Calculations on BiInTe in Pnma (temperature: 300, bands: hse06, carriers: holes, doping: 19) with r²SCAN's bands fitted to HSE06's (with spin-orbit coupling) yield a bandgap of the input band structure (HSE06 with SOC) of 0.37 eV. Calculations on BaIn2Sb4 in Pnma (temperature: 600, bands: hse06, carriers: holes, doping: 19) with r²SCAN's bands fitted to HSE06's (with spin-orbit coupling) yield a bandgap of the input band structure (HSE06 with SOC) of 0.49 eV. With r²SCAN's bands fitted to HSE06's (with spin-orbit coupling), we obtain for Ba2Zn2Sb2O in P63/mmc a bandgap of the input band structure (HSE06 with SOC) of 0.88 eV. Calculations on Cu2ZnSiSe2S2 in P1 (temperature: 300, bands: hse06, carriers: holes, doping: 19) with r²SCAN's bands fitted to HSE06's (with spin-orbit coupling) yield a bandgap of the input band structure (HSE06 with SOC) of 2.38 eV. With r²SCAN's bands fitted to HSE06's (with spin-orbit coupling), we obtain for chalcopyrite MgSnP2 a bandgap of the input band structure (HSE06 with SOC) of 2.12 eV. With r²SCAN's bands fitted to HSE06's (with spin-orbit coupling), we obtain for rhombohedral Al4C3 in R-3m a bandgap of the input band structure (HSE06 with SOC) of 2.15 eV. With r²SCAN's bands fitted to HSE06's (with spin-orbit coupling), we obtain for BeGeN2 in Pna21 a bandgap of the input band structure (HSE06 with SOC) of 5.03 eV. Calculations on CuBeGaSe3 in I-42d (temperature: 600, bands: hse06, carriers: electrons, doping: 19) with r²SCAN's bands fitted to HSE06's (with spin-orbit coupling) yield a bandgap of the input band structure (HSE06 with SOC) of 2.12 eV.